Calculated properties

| Crystal | Case | Method | Remark | ΔE_vac (P+ surface minus P− surface) [eV] |
|---|---|---|---|---|
| substrate-free HfO2 film with a thickness of 8 cation layers, cut parallel to the (101) plane of the polar Pca21 crystal | polar c axis, 3 O adsorbed as peroxide per 36 Å² cell on each surface | r2SCAN+rVV10 | not checked against measurements | -2.18 |